compound & symmetry & functional & result \\
\hline
SrLa6OsI12 & R-3 & r2SCAN+rVV10 & V$_{zz}$(Sr) -0.41 ×10²¹ V/m²; Sr quadrupolar asymmetry parameter η$_{Q}$ 0.00; absolute value of eQV_zz/h at the strontium nucleus 3.02 MHz; position of the highest-frequency peak in the strontium NQR spectrum 0.503 MHz; V$_{zz}$(La) -3.99 ×10²¹ V/m²; La quadrupolar asymmetry parameter η$_{Q}$ 0.56 \\
Pb$_{15}$TiO$_{17}$ & Pmm2 & r2SCAN+rVV10 & V$_{zz}$(Ti) -2.18 ×10²¹ V/m²; Ti quadrupolar asymmetry parameter η$_{Q}$ 0.65; absolute value of eQV_zz/h at the titanium nucleus 13.0 MHz; position of the highest-frequency peak in the titanium NQR spectrum 2.67 MHz \\
RuRh$_{3}$ & Pm$\bar{3}$m & r2SCAN & V$_{zz}$(Ru) 0.00 ×10²¹ V/m²; V$_{zz}$(Rh) -0.25 ×10²¹ V/m²; Rh quadrupolar asymmetry parameter η$_{Q}$ 0.00 \\
Zn$_{2}$Mn$_{3}$O$_{8}$ & P6$_{3}$mc & r2SCAN+U & V$_{zz}$(Mn) 5.44 ×10²¹ V/m²; Mn quadrupolar asymmetry parameter η$_{Q}$ 0.10; absolute value of eQV_zz/h at the manganese nucleus 43.4 MHz; position of the highest-frequency peak in the manganese NQR spectrum 13.0 MHz \\